rev-vdW-DF2 predicts that TiSnTaS6 [Cm, monoclinic] has a theoretical E_gap of 0.00 eV.
SOGGA gives HfZr3N2 [P-3m1] a density of states N(E) averaged over approximately E_F ± 0.4 eV of 0.746 states/eV per atom.
DFT-HSE06 predicts that the (110) facet of Mg3Pd2In [P4/mmm, tetragonal] (6.6 Å thick film) (remark: doubtful: it includes the strain energy of another functional's geometry) has an E_surf of 0.94 J/m².
DFT-HSE06 gives a neutral selenium self-interstitial (Se_{i}) in Pb7S5SeTe [Imm2, orthorhombic] (relative to the pure elements, supercell of 28 atoms) (remark: doubtful: it includes the strain energy of another functional's geometry) a ΔE_f of 1.48 eV.
BLYP gives the (100) facet of Pd6CuAl2 [Fmmm, orthorhombic] (4.0 Å thick film) a theoretical E_gap of 0.00 eV.
DFT-PBEsol gives the (311) facet of Cu3Au-type PtNi3 (4.3 Å thick film) a mean NN distance of 2.390 Å, a z_max − z_min of the slab's atomic positions of 3.309 Å and a min. internuclear distance of 2.365 Å.
DFT-PBEsol predicts that zinc on the germanium site (Zn_{Ge}) in Y5Ge3 [P6_3/mcm, hexagonal] (1 out of 12) has a density of states N(E) averaged over approximately E_F ± 0.4 eV of 0.717 states/eV per atom.
DFT-r2SCAN predicts that the (010) facet of Al2NP [Cm, monoclinic] (5.2 Å thick film) has a VBM depth below vacuum of 5.49 eV.
mTASK gives CdZn3Te4 [Pmm2, orthorhombic] a CBM effective mass of 0.14 m0.
DFT-r2SCAN predicts that the neutral carbon interstitial (C_{i}) in Ru5Pt7 [Cm, monoclinic] (36 atoms per supercell) has a maximum atomic displacement in the host lattice of 0.154 Å.
DFT-HSE06 predicts that CuAu3Ag2In4Sn2 [Fmm2, orthorhombic] has a theoretical E_gap of 0.00 eV.
DFT-PBEsol predicts that K substituting for Ba in BaPtBi3 [P1] (1 in 6) has a density of states N(E) averaged over approximately E_F ± 0.4 eV of 0.485 states/eV per atom.
HLE17 gives the (001) surface of ZrPd2Cu [Pmmn] (9.7 Å film) a theoretical E_gap of 0.00 eV.
DFT-PBEsol predicts that the (11-20) facet of Sc4Pd2AuIn [R-3m, rhombohedral] (9.5 Å thick film) has an E_surf of 1.21 J/m².
DFT-HSE06 gives the (11-20) surface of Cs2K2HgSb2 [R-3m] (12.2 Å film) a theoretical E_gap of 1.10 eV.
DFT-HSE06 gives the (010) facet of Ca2Pt2GaSn3 [Cm, monoclinic] (10.9 Å thick film) a WF of 3.91 eV.